First-principles data

EAM (force field) run on Pt7Al3 (C2/m) (remark: without LO-TO splitting) finished: maximum zone-center phonon frequency (no LO-TO splitting) = 292 cm^-1
HISS run on SnMn2SeS2 (C2/m, monoclinic) (remark: not the ground state) finished: magnetization M = 1.16 μ_B/atom
GGA-PBEsol run on TlInF6 (R-3, rhombohedral), with the lattice vectors of TlGaF6 finished: compression modulus = 50 GPa
HSE run on TaCr4Al3 (P4/mmm, tetragonal) finished: formation enthalpy = -0.01 eV atom⁻¹
PBEsol+D3 run on Na2CdPb (Cmcm) (remark: doubtful: it includes the strain energy of another functional's geometry) finished: formation enthalpy = -0.15 eV atom⁻¹
revTPSS run on Nb4V4Ru4Al3Ga (P-43m) finished: near-Fermi-level density of states (DOS, window half-width ≈ 0.4 eV) = 0.410 states/eV per atom, spin polarization P close to the Fermi level = 2.99 %, maximum spin magnetic moment on a single atom = 2.143 μB
GGA-PBEsol run on Hf2TiNi4Ge4 (Immm, orthorhombic) finished: θ_D from elastic constants = 421.3 K
LAK run on GaSiO3 (P-31m, trigonal) (remark: doubtful: the cell may not be fully relaxed) finished: calculated band gap E_g = 4.64 eV
SevenNet-l3i5 (machine-learned potential) run on Ti2Co (Fd-3m) finished: formation enthalpy = -0.35 eV atom⁻¹
r2SCANh run on C4H5NO3 (P212121, orthorhombic), P = 1 GPa finished: calculated band gap E_g = 5.50 eV
r²SCAN run on Al2BiSbO8 (Immm, orthorhombic) finished: formation enthalpy = -2.12 eV atom⁻¹
r2SCAN+D3(BJ) run on C4H8Cl2N8Zn (P21/c), at 6 GPa finished: electron band mass = 1.94 mₑ
r²SCAN run on NiPt5Cu4 (P4/mmm, tetragonal) finished: V/N = 13.4 Å³/atom
GGA-PBEsol run on KCs3I4 (Cmmm, orthorhombic) finished: θ_D from elastic constants = 100.2 K
optPBE-vdW run on Sn3Si2 (R-3m), at 1.5 GPa finished: V/N = 29.1 Å³/atom
GGA-PBEsol run on MgHgZn3Se5 (Imm2) finished: electron band mass = 0.08 mₑ